Q: What does r²SCAN ΔSCF on r²SCAN+rVV10 geometries give for an O atom (bonded to C and Si, and to Al of the surface; one of 2 alike) of intact adsorbed Si(OEt)4 on clean (110) surface of RuAl (coverage 1.00 per nm²) (remark: its lab check passed, but had no case like this; at best metastable, as a reacted form is lower)?
A: The O 1s XPS peak position on a Fermi-referenced binding-energy scale calibrated with one measured line is 531.49 eV.

Q: What does ωB97M-V//ωB97X-D3(BJ) give for Cl-atom loss on electron ionization of gaseous SbCl2(SH) (products: SbCl(SH)⁺ + Cl + 2 e⁻) (remark: not checked against measurements)?
A: The 0 K thermochemical limit for the reaction is 11.13 eV.

Task: estimate the r²SCAN with a full core hole result for the O atom (of those within 4 Å) whose 1s level changes most at an O vacancy (charge 0) in amorphous InGaZnO4 (cooled at 270 K/ps) (remark: such values missed their lab check; a learned potential made the glass; some sites aren't minima in HSE06; some sites include a lasting rearrangement of the glass).
Answer: max E_centroid across 16 sites for O K-edge XAS (528–548 eV, 1 eV broadening, calibrated on the measured ZnO peak) 538.85 eV, 1σ scatter in the centre of gravity of the oxygen K-edge absorption among 16 sites 0.20 eV, shift in the O K-edge absorption threshold from that of the same atom with no defect, average of 16 sites -0.39 eV, minimum signed shift among 16 sites of the O K-edge NEXAFS onset from that of the same atom in the defect-free cell -0.98 eV, shift in the O K-edge onset energy relative to the same atom in the defect-free structure, highest value among 16 sites 0.00 eV and O K-edge NEXAFS onset shift scatter (1σ, N = 16 sites) 0.27 eV

Task: estimate the ωB97M-V/SMD//B3LYP-D4 result for the NH3-facilitated reaction of water with Si(OH)3-SiH3 (a silicon cluster model) that breaks the Si–Si bond in aqueous solution (3 further explicit waters, etchant at 1 mol/L, associative path) (remark: this method missed its lab check).
Answer: effective activation Gibbs energy at 25 °C (maximum rise above the lowest preceding minimum, reactants included) 63.0 kJ/mol, log10 of the Eyring rate constant per bond (s⁻¹) at 25 °C and 1 M etchant 1.8 and log_10 of the second-order transition-state theory rate constant per bond in M⁻¹ s⁻¹ (25 °C, dilute limit) 1.8

Task: estimate the DFT (r2SCAN) result for C at the Rh(111)/TaN(0001) coincidence interface with Ta-terminated WC-type TaN (one solute atom per 1.00 nm², matched at 16:13 surface cells, rotated by 13.9°, TaN strained by 1.5% and 1.5%) (remark: not checked against measurements; an idealized interface, with no sites tried inside the TaN; the host has moments that may be an artifact; the conductor would break within itself first).
Answer: surface segregation energy of an interstitial solute from bulk Rh onto the TaN fracture surface (< 0 when bound) -1.69 eV

Task: estimate the r²SCAN+rVV10 on r²SCAN geometries result for an Pb atom dissolved interstitially in amorphous Si3N4 (charge 0, mean over cells' lowest sites) (remark: not checked against measurements; a learned potential made the glass; the guest binds to a flaw of the glass in some cells).
Answer: solution energy relative to bulk Pb 1.39 eV and insertion energy relative to an isolated Pb atom -1.71 eV

Q: What does ωB97M-V//ωB97X-D3(BJ) give for dissociative electron capture by gaseous Se(NH2)2 to form the Se(NH2)⁻ anion and neutral NH2 (remark: not checked against measurements)?
A: The 0 K thermochemical limit for the reaction is 0.98 eV.

Q: What does DFT (r2SCAN) give for one additional O atom incorporated in an amorphous W4N matrix (in one cell, at the most stable site, with nearby atoms W 2.01, W 2.02, W 2.07, W 2.10 Å away, without zero-point energy) (remark: not checked against measurements; a learned potential made the glass)?
A: The absorption energy per atom at the most stable site relative to triplet-state O2 gas is -2.43 eV.

Q: What does scalar-relativistic r²SCAN give for a two-atom system of uncharged Xe and Hg in free space (lowest electronic state found, classical scattering by the repulsive part of the potential, Xe striking Hg at rest, by laboratory energy) (remark: not checked against measurements)?
A: The nuclear stopping cross-section Sn(E) at E = 165 eV is 484 eV Å², the nuclear stopping cross-section Sn(E) at E = 496 eV is 948 eV Å², the nuclear stopping cross-section Sn(E) at E = 1655 eV is 1840 eV Å² and the nuclear stopping cross-section Sn(E) at E = 4964 eV is 3080 eV Å².

Q: What does ωB97M-V//r²SCAN+rVV10 with a CCSD(T) cluster correction give for the reaction N-H* + PH3 → N-PH2* + H2 on a-Si3N4 with an areal density of 4.3 per nm² for NH2 and 4.3 per nm² for NH (1.16 nm² cell) (remark: not checked against measurements; its edge-sharing tetrahedra may be unusually reactive; one patch of a glass that a learned potential made; the slab has a lower form)?
A: The ΔE, separated reactants → adsorbed products is 0.17 eV, the overall reaction energy, separated reactants to separated products is 0.28 eV and the ΔE_des (gaseous product) is 0.11 eV.

Task: estimate the HSE06 on r²SCAN geometries result for an In atom (bonded to 6 O at 2.14 to 2.28 Å) in amorphous 2:1:1 indium-gallium-zinc oxide (defect-free, quenched sample 3) (remark: such values missed their lab check, which had only other elements; a learned potential made the glass).
Answer: ¹¹⁵In quadrupole coupling C_Q (eQV_zz/h) 183 MHz

Task: estimate the r²SCAN+rVV10//rev-vdW-DF2 result for the reaction Rh(cod)(Cp)* → Rh(cod)* + (Cp)* on Rh(111) precovered with 5.1 O per nm² (1.57 nm² cell, cod: 1,5-cyclooctadiene) (remark: the same calculation in rev-vdW-DF2 missed its lab check on clean surfaces' barriers; the clean surface's value is doubtful; the saddle is mainly another motion than the bond's breaking; the slab's lower magnetic state isn't used).
Answer: ΔETS relative to the clean surface (gas-phase reference for both) 0.07 eV

Q: What does DFT (r2SCAN) give for a Se atom occupying a C lattice site (Se_C) in 3C-SiC [No. 216] (charge +1, 1 unpaired electron) (remark: sensitive to a small gap between the defect's levels)?
A: The on-site IFC of Se (isotropic) is 21.5 eV/Å².

Task: estimate the r²SCAN+rVV10 result for an unsupported ultrathin film of rutile-phase TiO2 (P42/mnm) consisting of 6 cation planes parallel to (100) (2×2 cell, with 1 NH3 taken up on each face per 54 Å² cell) (remark: not checked against measurements).
Answer: Δd_1,2/d_bulk (cation layers counted from the surface, average of both surfaces) -1.9 %, Δd_2,3/d_bulk (cation layers counted from the surface, average of both surfaces) 1.9 % and Δd_3,4/d_bulk (cation layers counted from the surface, average of both surfaces) -0.9 %

Q: What does HSE06 on r²SCAN geometries give for an O atom (bonded to 4 In; 3.51 Å from the defect) at interstitial H (charge +1; as a hydroxyl; nearest metals Zn at 2.2 Å, In at 2.5 Å, In at 2.6 Å, In at 2.7 Å and In at 2.9 Å) in amorphous In-Ga-Zn oxide (In:Ga:Zn = 10:1:1) (remark: such values missed their lab check; a learned potential made the glass)?
A: The ¹⁷O quadrupolar coupling constant C_Q is 1.11 MHz.

Q: What does ωB97M-V//ωB97X-D3(BJ) give for gaseous Cu(OH)(Me-amd) (name: (N,N'-dimethylacetamidinato)(hydroxo)copper) (remark: not checked against measurements; the double hybrid and the other functionals disagree)?
A: The vertical electron affinity is 0.89 eV and the adiabatic electron affinity EA_ad (anion undergoes rearrangement) is 2.10 eV.

Task: estimate the harmonic transition-state theory on RPBE//rev-vdW-DF2 result for the reaction Mo((CH3)3CN)2(N(CH3)2)2* → Mo((CH3)3CN)2(CH3NCH2)(N(CH3)2)* + H* on Mo(110) precovered with 9.1 O per nm² (1.75 nm² cell) (remark: the barrier may be too high, as the path starts above the reactants' lowest state; the layer rearranges into a higher form than its reference, and a lower one may exist; may be too fast, as any rise to the separated fragments isn't counted).
Answer: log10 of the reactive sticking coefficient at 300 °C, neglecting site blocking by the layer -33.2

Task: estimate the CCSD(T)//ωB97X-D3(BJ) result for Ag–NH3 bond cleavage in gas-phase Ag(NH3) (remark: not checked against measurements).
Answer: BDE at 0 K 0.23 eV

Q: What does hybrid DFT (HSE06) give for Cu on Ti's site in tetragonal BaTiO3 [P4mm] (remark: the perfect host is probably unstable at 0 K; less sure for a partly filled d or f shell; the host's gap is unsure; this method missed its lab check)?
A: The transition level ε(-/2-) measured from the VBM is 0.51 eV, the transition level ε(-/2-) measured down from the CBM is 2.86 eV, the transition level ε(2-/3-) measured from the VBM is 2.72 eV and the transition level ε(2-/3-) measured down from the CBM is 0.64 eV.

Task: estimate the transition-state theory on optB88-vdW//r²SCAN+rVV10 result for the reaction O-H* + MoO2Cl2 → O-MoO2Cl* + HCl at a full inhibitor layer of trimethoxy(phenyl)silane (bound by SiPh(OMe)3 + H* → SiC8H11O2* + CH4O; 2.1 per nm²) on amorphous SiO2 with 4.1×10¹⁴ OH/cm² (1.45 nm² cell, gas at 10 Pa) (remark: not checked against measurements; one patch of a glass that a learned potential made; the slab has a lower form; with estimated vibrations).
Answer: Arrhenius activation energy for reaction from the adsorbed state (400 °C) 0.47 eV, log k (base 10, k in s⁻¹) for the surface reaction from the adsorbed state at 400 °C 9.7, log10 of the reverse rate constant in s⁻¹ at 400 °C 10.7 and log10 of the reaction probability per impingement at T = 400 °C -3.4

Task: estimate the HSE06 on r²SCAN+rVV10 geometries result for Zr-doped Pca21 HfO2, 50% of cation sites, with (100)-layered dopants occupying adjacent cation planes in sequence (stress-free, Hf16Zr16O64 cell, lowest unconstrained path found for polarization reversal in 32 formula units) (remark: not checked against measurements).
Answer: activation barrier for ferroelectric switching 67.3 meV per formula unit

Task: estimate the r²SCAN+rVV10 result for one NO molecule in Si27C18O45H54 supercell representing low-k OSG (SiCOH) with 2 terminal methyls per 3 Si (at one cell's bottleneck, centred 1.74 Å from the nearest atom of the undisturbed glass, closest contact O to H 2.51 Å, at the transition state) (remark: the glass is a bond-switching model; the search can miss sites where the gas takes an electron or reacts; what the saddle joins is unconfirmed; the top is approximate, as no saddle converged).
Answer: largest harmonic wavenumber of the guest species with the host immobilized 1970 cm^-1, 2nd highest harmonic vibrational wavenumber of the guest in the rigid glass 120 cm^-1, harmonic wavenumber ν̃ of the 3rd highest guest mode in a rigid glass matrix 110 cm^-1, 4th highest harmonic frequency from the guest-only partial Hessian 80 cm^-1 and 5th highest harmonic frequency from the guest-only partial Hessian 50 cm^-1

Q: What does harmonic transition-state theory on RPBE//rev-vdW-DF2 give for CHNH2* -> CNH2* + H* on PtSi(011) with Si termination, in the b < a < c setting (remark: the surface itself rearranges)?
A: The lg(k_rev/s⁻¹) at 300 °C, site-normalised, unit coverages is 1.9.

Q: What does ωB97M-V//ωB97X-D3(BJ) give for gaseous Sn(CH2SiMe3)Cl3 (name: trichloro(trimethylsilylmethyl)tin)?
A: The proportion of C 2p character in the vertically ionised molecular orbital is 56 %, the proportion of Cl 3p character in the vertically ionised molecular orbital is 24 %, the proportion of Si 3p character in the vertically ionised molecular orbital is 7 % and the √⟨r²⟩ of the orbital emptied upon vertical ionization is 2.6 Å.